Computed values

At the r2SCAN level, WMoNi2 in P4/mmm, No. 123 shows a bulk modulus of 266 GPa. According to SG4, LiNbRuSi in F-43m, No. 216 (remark: doubtful: the gap is so narrow that the bands may be inverted) has an electron effective mass of 0.30 mₑ. According to r2SCAN, Ga6As3P2Sb in Cm, No. 8 (+3% axial strain in the [001] direction) has a median energy of optical transitions of 3.368 eV, an E_strained − E_unstrained of 7.663 meV per atom and a σ_uniaxial (tensile > 0) of 3.644 GPa. At the PBEsol level, Ir3Co4Ni in P4mm, No. 99 (in the Ir3Co4Pt lattice) (remark: doubtful: the k-mesh, or the interpolation on it, may be too coarse) shows a MAE per atom (> 0 for easy axis) of -0.377 meV per atom and a volumetric magnetocrystalline anisotropy Kmc (positive for easy axis, negative for easy plane) of -4.874 MJ/m³. At the PBEsol+DMFT level, Co2Ni2Cu3 in Imm2, No. 44 (-0.5% axial strain in the [001] direction) shows a maximum PM-phase persistent d-shell moment of 1.311 Bohr magnetons, a maximum short-time (τ = 0) d-shell moment of 1.722 Bohr magnetons and a quasi-particle mass in units of the bare band mass of 3.443. According to rev-vdW-DF2, ZrMo3S8 in Imm2, No. 44 (+2% (010) biaxial strain, out-of-plane dimension fixed) (remark: doubtful: the average over energy may be far from the value at the Fermi level itself, and can even change the other way) has a density of electronic states g(E) within roughly 0.4 eV on either side of the Fermi level of 0.323 states/eV per atom. According to PET-OMAD-S (machine-learned potential), a sheet of ScSbSe3 (biaxial strain ε∥ = -0.8%) has an E_strained − E_unstrained of 0.926 meV per atom and a mean normal membrane stress (tension positive) of -0.708 N/m. At the PBEsol level, CsKAl2Pb2 in P4mm shows a volume per atom of 33.7 Å³/atom. At the HSE06 level, SrMgAg5 in I-4m2, No. 119 (-0.5% biaxial strain parallel to (001)) shows a density of electronic states g(E) within roughly 0.2 eV on either side of the Fermi level of 0.370 states/eV per atom, an E_strained − E_unstrained of 0.423 meV per atom and a mean in-plane stress σ∥ (positive = tensile) of -0.550 GPa. According to PET-OMat-S+D3(BJ) (machine-learned potential), Mo2SSe3 in P3m1, No. 156 (-3% biaxial strain parallel to (0001)) has an E_strained − E_unstrained of 25.29 meV per atom and a mean in-plane stress σ∥ (positive = tensile) of -7.359 GPa. According to r2SCAN, Li2HgBr4 in Aem2 has a ΔHf of -1.30 eV atom⁻¹. At the vdW-DF3-opt2 level, TaNbAl6 in P4/mmm shows a density of electronic states g(E) within roughly 0.4 eV on either side of the Fermi level of 0.170 states/eV per atom. At the PBEsol level, Ba2ZnSeO6 in Fm-3m shows a volume per atom of 12.5 Å³/atom. At the r2SCAN level, ScAgTeSe in P2/m shows a ΔHf of -1.09 eV atom⁻¹. At the HSE06 level, Hf2FeCu in P4/mmm shows a calculated E_gap of 0.00 eV. At the AM05 level, In2AlP3 in Imm2, No. 44 shows a volume per atom of 23.9 Å³/atom. At the SCAN0 level, chromium(II) oxide in P4_2/mmc, No. 131 (-0.8% biaxial strain parallel to (001)) shows a net magnetic moment μ of 0.00 Bohr magnetons per atom. According to PBEsol, Co4Ni5Pt in Amm2, No. 38 (+5.4% [100]/[001] shear strain) has an average distance from each atom to its closest neighbor of 2.405 Å, a shortest bond length from Pt to its first coordination sphere of 2.478 Å and a longest center-to-vertex distance in the Pt coordination polyhedron of 2.665 Å. According to LDA, NbPt in P2/m (on the lattice of NbRh) has a density of electronic states g(E) within roughly 0.2 eV on either side of the Fermi level of 0.634 states/eV per atom. At the GFN1-xTB (tight binding) level, Ga4Al3InAs6Bi2 in Cm, No. 8 shows a volume per atom of 26.1 Å³/atom. According to optB88-vdW, LaCuZnGe2 in I-4m2, No. 119 has a ΔHf of -0.51 eV atom⁻¹. At the LDA level, WCo2Zn in P4/mmm, No. 123 shows a density of electronic states g(E) within roughly 0.2 eV on either side of the Fermi level of 0.685 states/eV per atom and an average Fermi velocity of 4.180 10⁵ m/s. At the r2SCAN level, Ba2LaTaO6 in C2/m, No. 12 (-0.5% axial strain in the [100] direction) (remark: doubtful) shows a reciprocal of the direction-averaged inverse hole effective mass of 1.619 mₑ. At the TM level, Cd3S2Se in P6_3mc, No. 186 (at 2 GPa) shows a volume per atom of 25.4 Å³/atom.